With r2SCAN+rVV10, we obtain for a (100) slab of Hg<sub>2</sub>Si<sub>3</sub>S<sub>8</sub> (No. 81) a surface energy σ of 0.51 J/m².

With r2SCAN meta-GGA, we obtain for the (310) surface of Te8S (C2) a surface energy σ of 0.11 J/m².

With r2SCAN meta-GGA, we obtain for a (210) slab of SnNiMn (No. 216) a surface energy σ of 1.38 J/m².

With r2SCAN meta-GGA, we obtain for the (10-10) surface of wurtzite GeSi (P63mc) a surface energy σ of 1.15 J/m².

Calculations on a (0001) slab of Al<sub>33</sub>Ga<sub>2</sub>Au<sub>5</sub>Ag<sub>5</sub>N<sub>35</sub> (No. 156) with r2SCAN meta-GGA yield a surface energy σ of 0.86 J/m².

With r2SCAN+rVV10, we obtain for a (132) slab of Cu<sub>3</sub>Rb<sub>2</sub>Se<sub>3</sub> (No. 63) a surface energy σ of 0.29 J/m².

Calculations on a (010) slab of GaZnCu<sub>2</sub>Si<sub>2</sub>P<sub>3</sub>S<sub>3</sub> (No. 3) with r2SCAN+rVV10 yield a surface energy σ of 1.05 J/m².

Calculations on a (110) slab of Zn<sub>2</sub>Hg (No. 63) with r2SCAN+rVV10 (remark: perhaps lowered by a distortion) yield a surface energy σ of 0.82 J/m².

Calculations on a (100) slab of InBaSbF (No. 129) with r2SCAN+rVV10 yield a surface energy σ of 0.32 J/m².

With r2SCAN meta-GGA, we obtain for a (0001) slab of Ti<sub>8</sub>LiC<sub>7</sub>O<sub>2</sub> (No. 164) a surface energy σ of 0.95 J/m².

With r2SCAN meta-GGA, we obtain for a (110) slab of In<sub>7</sub>Cu<sub>3</sub> (No. 229) a surface energy σ of 0.57 J/m².

With r2SCAN meta-GGA, we obtain for a (120) slab of CuBS<sub>2</sub> (No. 33) a surface energy σ of 0.43 J/m².